crystal; space group; case; theory; remark; result; experiment
BaSrHfTiO6; P4/nmm; -2.25% biaxial strain in the (001) plane, other dimensions held; DFT (PBE); -; "strain-induced change in total energy 18.19 meV/atom; mean in-plane stress σ∥ (positive = tensile) -10.10 GPa"; -
Ge2SiN4; Cc, No. 9; -2.4% biaxial strain in the (001) plane; DFT (PBEsol); -; "lattice parameter a 6.567 Å; b lattice parameter 9.222 Å; c 5.800 Å; crystal density 5.258 g/cm³; ⟨dNN⟩ 1.765 Å; shortest center-to-vertex distance in the Ge coordination polyhedron 1.805 Å"; -
B2 AuY; Pm-3m, No. 221; -; DFT (PBE); without LO-TO splitting; highest Γ-point phonon frequency 97 cm⁻¹; -
Fe2Tm3Ge3; Cmcm, No. 63; -; DFT (PBE); -; "lattice parameter a 4.148 Å; b lattice parameter 10.53 Å; c 13.70 Å"; -
Sc5PtSb3; P63/mcm; +3% biaxial strain in the (0001) plane; LAK; -; electronic density of states near the Fermi level (within about 0.4 eV) 0.823 states/eV per atom; -
ordered Ge1.5Si1.5N4; Cc, No. 9; +2% biaxial strain in the (100) plane; HSE06@PBE; -; calculated E_gap 4.36 eV; -
Co7Hf4Ge6; Im-3m, No. 229; +1.5% shear strain between [110] and [001]; SevenNet-l3i5 (machine-learned potential); -; "strain-induced change in total energy 0.574 meV/atom; tangential stress 0.864 GPa"; -
Sb2Te3; -; two-dimensional (2D) nanosheet; DFT (PBE); -; lowest optical phonon frequency at Γ (imaginary shown as negative) 45.07 cm⁻¹; -
InB2N2P; P3m1, No. 156; -; hybrid DFT (HSE06); -; calculated minimum direct band gap 1.256 eV; -
Cu3PS4; Pm, No. 6; +1.6% biaxial strain in the (001) plane, other dimensions held; DFT (PBEsol); -; "electronic density of states near the Fermi level (within about 0.2 eV) 0.403 states/eV per atom; strain-induced change in total energy 5.032 meV/atom"; -
MgS; P63mc, No. 186; -1.5% biaxial strain in the (0001) plane; HSE06@PBE; -; calculated minimum direct band gap 4.547 eV; -
2H-SiC; P63mc, No. 186; started as wurtzite; DFT (LDA); -; calculated E_gap 2.12 eV; band gap 3.3 eV (2H, 298 K, indirect, approximate)
SnFe3; P63/mmc, No. 194; no spin; PW91; -; calculated E_gap 0.00 eV; -
FeCrAs2; P-3m1, No. 164; +1.5% biaxial strain in the (0001) plane, other dimensions held; WC; -; "electronic density of states near the Fermi level (within about 0.2 eV) 0.694 states/eV per atom; average electron speed at the Fermi level 3.199 10⁵ m/s; spin polarization near the Fermi level 46.71 %; maximum site-projected spin moment 2.552 μ_B"; -
ordered Hf0.75Ti0.25N; P21/m, No. 11; -; DFT (PBEsol); -; mean atomic volume 10.9 Å³ per atom; -
WSiC2; P63mc, No. 186; -3% biaxial strain in the (0001) plane; DFT (PBE); -; mean atomic volume 11.2 Å³ per atom; -